Computed values

Compound, System, Method, Remark, Result
amorphous HfO2 with 6.7×10¹⁴ OH/cm², "MoO2Cl2 adsorbed on a full inhibitor layer of trimethoxy(propyl)silane (bound by Si(nPr)(OMe)3 + H* → SiC5H13O2* + CH4O; 2.5 per nm²), in-plane cell area 1.19 nm², pressure of the gas 10 Pa", transition-state theory on rev-vdW-DF2//r2SCAN+rVV10, not checked against measurements; one patch of a glass that a learned potential made; with estimated vibrations, "log10 of the equilibrium site occupancy (fraction of sites) by the intact molecule at 400 °C, neglecting reactions -10.8"
alpha-cristobalite SiO2(101) with 4.9 surface hydroxyls per nm² present as single silanols, "RuO4 adsorbed, in-plane cell area 1.63 nm², pressure of the gas 10 Pa", transition-state theory on optB88-vdW//r2SCAN+rVV10, not checked against measurements, "log10 of the equilibrium site occupancy (fraction of sites) by the intact molecule at 250 °C, neglecting reactions -7.3"
pristine W(110), "tetrakis(dimethylamido)hafnium adsorbed on a full inhibitor layer of 2,2,6,6-tetramethyl-3,5-heptanedione (enol) (bound by Hthd → C11H19O2* + ½ H2; 1.3 per nm²), less one molecule per cell,, in-plane cell area 1.48 nm², pressure of the gas 10 Pa", transition-state theory on optB88-vdW//r2SCAN+rVV10, not checked against measurements; with estimated vibrations, "log10 of the equilibrium site occupancy (fraction of sites) by the intact molecule at 250 °C, neglecting reactions 0.0"
pristine Ru(0001), "(2,4-dimethylpentadienyl)(ethylcyclopentadienyl)ruthenium adsorbed on a full inhibitor layer of (dimethylamino)trimethylsilane (bound by SiMe3(NMe2) → SiC5H14N* + ½ H2; 1.9 per nm²), in-plane cell area 1.57 nm², pressure of the gas 10 Pa", transition-state theory on r2SCAN+rVV10, not checked against measurements; with estimated vibrations, "log10 of the equilibrium site occupancy (fraction of sites) by the intact molecule at 250 °C, neglecting reactions -9.1"
pristine Pt(111), "tricarbonyl(trimethylenemethane)ruthenium adsorbed on a full inhibitor layer of butanethiol (bound by BuSH → C4H9S* + ½ H2; 5.4 per nm²), less one molecule per cell,, in-plane cell area 1.67 nm², pressure of the gas 10 Pa", transition-state theory on rev-vdW-DF2//r2SCAN+rVV10, not checked against measurements; with estimated vibrations, "log10 of the equilibrium site occupancy (fraction of sites) by the intact molecule at 250 °C, neglecting reactions -9.5"
"TiN (100), bare", "tetrakis(dimethylamido)hafnium adsorbed on a full inhibitor layer of 3-hexyne (bound by hexyne → C6H9* + ½ H2; 2.8 per nm²), in-plane cell area 1.78 nm², pressure of the gas 10 Pa", transition-state theory on rev-vdW-DF2//r2SCAN+rVV10, not checked against measurements; its electronic state is in doubt; with estimated vibrations, "log10 of the equilibrium site occupancy (fraction of sites) by the intact molecule at 250 °C, neglecting reactions -10.3"
pristine Rh(111), "HfCl4 adsorbed, in-plane cell area 0.99 nm², pressure of the gas 10 Pa", transition-state theory on rev-vdW-DF2//r2SCAN+rVV10, this method missed its lab check on desorption; its electronic state is in doubt; r2SCAN+rVV10's magnetism here may be an artefact, "log10 of the equilibrium site occupancy (fraction of sites) by the intact molecule at 250 °C, neglecting reactions 0.0"
"amorphous Si3N4 film surface with NH2 and NH site densities of 4.3 and 4.3 nm⁻², respectively", "(cyclopentadienyl)trimethoxohafnium adsorbed, in-plane cell area 1.16 nm², pressure of the gas 10 Pa", transition-state theory on HSE06-D3(BJ)//r2SCAN+rVV10, not checked against measurements; one patch of a glass that a learned potential made; the slab has a lower form, "log10 of the equilibrium site occupancy (fraction of sites) by the intact molecule at 250 °C, neglecting reactions -6.7"
H-terminated 4H-SiC(0001) (one H per surface Si atom), "aniline adsorbed, in-plane cell area 0.98 nm², pressure of the gas 10 Pa", transition-state theory on optB88-vdW//r2SCAN+rVV10, not checked against measurements; on the hexagonally stacked one of this polytype's two terraces, "log10 of the equilibrium site occupancy (fraction of sites) by the intact molecule at 250 °C, neglecting reactions -7.5"
amorphous Al2O3 with 7.2×10¹⁴ OH/cm², "MoO2Cl2 adsorbed on a full inhibitor layer of 1-octanethiol (bound by OctSH + OH* → C8H17S* + H2O; 4.5 per nm²), less one molecule per cell,, in-plane cell area 1.11 nm², pressure of the gas 10 Pa", transition-state theory on optB88-vdW//r2SCAN+rVV10, not checked against measurements; one patch of a glass that a learned potential made; the slab has a lower form; with estimated vibrations, "log10 of the equilibrium site occupancy (fraction of sites) by the intact molecule at 400 °C, neglecting reactions -8.2"
clean C54-TiSi2(001), "MoO2Cl2 adsorbed on a full inhibitor layer of butanal (bound by butanal → C4H7O* + H*; 3.8 per nm²), less one molecule per cell,, in-plane cell area 1.57 nm², pressure of the gas 10 Pa", transition-state theory on optB88-vdW//r2SCAN+rVV10, not checked against measurements; the slab has a lower form; with estimated vibrations, "log10 of the equilibrium site occupancy (fraction of sites) by the intact molecule at 400 °C, neglecting reactions 0.0"
hydroxylated m-ZrO2(-111) with 4.5 × 10¹⁴ bridging OH/cm², "dicarbonyl(methylcyclopentadienyl)(nitrosyl)molybdenum adsorbed, in-plane cell area 1.33 nm², pressure of the gas 10 Pa", transition-state theory on rev-vdW-DF2//r2SCAN+rVV10, not checked against measurements, "log10 of the equilibrium site occupancy (fraction of sites) by the intact molecule at 250 °C, neglecting reactions -7.9"